Calculated properties

DFT (r2SCAN) predicts that a Nb substitutional on vanadium in V3W5 (Im-3m, no. 229) (1 in 12) has a lattice constant a of 6.213 Å, a mean distance from the doped site to its 8 nearest neighbours of 2.725 Å and a change in volume per atom of 0.978 %.
DFT-PBEsol predicts that a Mn substitutional on Mo in 2H-MoTe2 (1 in 8) has a theoretical gap between filled and empty levels of 0.000 eV.
hybrid DFT (HSE06) gives a (010) film of ScZrZn3 (about 13 Å thick (on the ordered crystal's own axes)) a work function of 3.11 eV.
optPBE-vdW gives V substituting for Zr in Y4ZrSi3 (P-31m) (1 in 4) a substitution energy of 1.01 eV.
DFT-PBEsol gives MgZn2S2Se (Imm2, no. 44) a hole mass (harmonic mean over directions) of 0.445 m_e, a shear modulus (Hill average) of 24.90 GPa, a Young's modulus (Hill average) of 66.40 GPa, a Poisson's ratio (Hill average) of 0.333 and a longitudinal speed of sound in a polycrystal of 5.073 km/s.
DFT (LDA) predicts that an Ir substitutional on In in β-InSe (P63/mmc, no. 194) (1 in 16) (remark: doubtful: it includes the strain energy of another functional's geometry) has a substitution energy of 2.62 eV.
DFT-PBEsol predicts that neutral interstitial Ag in Ag3AsO4 (P-1, no. 2) (32-atom cell, from the pure elements) has a formation energy of 1.21 eV.
DFT (r2SCAN) gives a Cu substitutional on Zn in YIrZn (P31m, no. 157) (1 in 9) a density of states within about 0.4 eV of the Fermi level of 0.415 states/eV per atom.
PET-OMat-S (machine-learned potential) gives RuCo4InGa2 (I4/mmm) a bulk modulus of 161 GPa.
DFT (r2SCAN) gives a neutral Mg-on-Al antisite in MgAu8Al2 (P-1) (33-atom cell) a density of states within about 0.4 eV of the Fermi level of 0.242 states/eV per atom.
hybrid DFT (HSE06) gives Sb substituting for Mo in TiMo2TaS8 (P-6m2) (1 in 6) a density of states within about 0.4 eV of the Fermi level of 0.298 states/eV per atom.
MACE-MPA-0 (machine-learned potential) predicts that Y2LuScO6 (P-6m2) has a lowest optical phonon at the zone centre (negative if imaginary) of 71.01 cm⁻¹.
MS-B86bl gives the neutral Si vacancy (site 2 of 2) in NpSi3 (P4/mmm, no. 123) (32-atom cell) (remark: doubtful) a net spin moment of the cell of 1.591 μB.
optB88-vdW gives the (11-20) surface of Co3AgCu2 (P3m1, no. 156) (6.4 Å film) (remark: doubtful: it includes the strain energy of another functional's geometry) a surface energy of 1.96 J/m2.
EAM (force field) gives the (11-20) surface of PtPd5 (P-6m2, no. 187) (6.8 Å film) a surface energy of 1.92 J/m2.
vdW-DF2 gives As substituting for Si (site 2 of 3) in La2TiIr3Si4 (C222) (1 in 12) a substitution energy of 0.50 eV.
HSE12+SOC predicts that the (110) surface of ordered W1.5Mo0.5Cr (P4/mmm, no. 123) (6.5 Å film) has a theoretical band gap of 0.00 eV.
DFT (LDA) predicts that the neutral As vacancy in ordered AlP0.5As0.5 (C2/m, no. 12) (32-atom cell, from the pure elements) (remark: doubtful: it includes the strain energy of another functional's geometry) has a formation energy of 1.49 eV.
hybrid DFT (HSE06) gives PtGaGe (F-43m) a density of states within about 0.4 eV of the Fermi level of 0.260 states/eV per atom.
DFT (r2SCAN) gives the neutral Ta vacancy (site 2 of 2) in Ta2TiC3 (P-3m1, no. 164) (48-atom cell) a density of states within about 0.4 eV of the Fermi level of 0.249 states/eV per atom.
MACE-MPA-0 (machine-learned potential) predicts that Au substituting for Pt in Pt2B (P63/mmc) (1 in 16) has a substitution energy of 0.66 eV.
DFT (r2SCAN) gives the (10-10) surface of CaLa2ZrO6 (R-3, no. 148) (6.9 Å film) a theoretical band gap of 3.49 eV.
hybrid DFT (HSE06) gives neutral antisite Al on the As sublattice (site 1 of 3) in Ga4Al2P3As3 (Pm, no. 6) (24-atom cell) (remark: doubtful) a net spin moment of the cell of 0.500 μB and a largest spin moment on one atom of 0.093 μB.
MS-PBEl gives the (10-10) surface of Sc3Ru2PdIn3 (P-62m, no. 189) (6.6 Å film) (remark: doubtful: it includes the strain energy of another functional's geometry) a surface energy of 1.54 J/m2.